monoclinic hafnium dioxide, Zr_Hf-Ti_Hf complex, charge +1, spin 1/2, about C1 symmetry, nucleus: O with 1 Ti at 1.88 Å and 2 Hf at 2.16 to 2.21 Å, 2.59 Å from the atom with the most spin | r2SCAN on HSE06 geometries (remark: in a test radical the isotropic part was over 25% off the all-electron value) | Fermi contact hyperfine coupling a_iso of ¹⁷O -19.2 MHz | axial component of the ¹⁷O hyperfine tensor, (A∥ − A_iso)/2 -17.8 MHz
α-aluminium oxide, Mn_Al, charge 0, spin 2, about C1 symmetry, nucleus: O with 3 Al at 1.83 to 1.97 Å and 1 Mn at 2.07 Å, 2.07 Å from the atom with the most spin | DD-PBE0 on HSE06 geometries | Fermi contact hyperfine coupling a_iso of ¹⁷O -9.33 MHz | axial component of the ¹⁷O hyperfine tensor, (A∥ − A_iso)/2 -1.66 MHz | quadrupolar coupling constant χ of oxygen-17 2.52 MHz | Voronoi atomic spin population ρ 0.044 electrons